compound, case, theory, remark, result
dissociation of adsorbed SiH₃N(CH₃)₂ into adsorbed N(CH₃)₂ and SiH₃ on the Si-terminated (111) surface of C54 TiSi₂ carrying 4.4 CH₃CH(CH₃)O per nm², 1.36 nm² cell, rev-vdW-DF2, "this method missed its lab check on clean surfaces' barriers; the layer has a lower arrangement that the search missed; the surface itself rearranges; counts from the reactant's rearranged layer; the top may be too high, as its layer is in a higher form than the reactant's; the search may have missed a lower arrangement of the layer; it binds differently on the clean surface; the clean surface's value is doubtful", "coverage-induced shift of the transition-state energy from its clean-surface value, both relative to the gas phase 3.37 eV"
h-BN, "beryllium atom occupying a boron lattice site neighboring a carbon atom occupying a nitrogen lattice site, at the measured lattice, charge +1, spin 1/2, about Cs symmetry, nucleus: B with 2 N at 1.43 to 1.44 Å and 1 C at 1.53 Å, 2.94 Å from the atom with the most spin, mean of 2 alike", HSE06 hybrid DFT, in a test radical the isotropic part was over 25% off the all-electron value, ¹¹B Fermi contact term A_iso 10.1 MHz; A_dip(¹¹B) (A∥ = A_iso + 2A_dip) -1.47 MHz
ZrF on Si-terminated ZrSi₂(021) (cell axes c < a < b), -, RPBE//rev-vdW-DF2, the same calculation in rev-vdW-DF2 missed its lab check, formation energy E_f with respect to solid zirconium and gaseous HF and H₂ -2.68 eV
amorphous In-Ga-Zn oxide (In:Ga:Zn = 2:1:2), "O atom (bonded to 1 Ga and 3 Zn at 1.90 to 2.05 Å), defect-free, quenched sample 5", LAK on r²SCAN geometries, such values missed their lab check; a learned potential made the glass, C_Q(¹⁷O) 2.94 MHz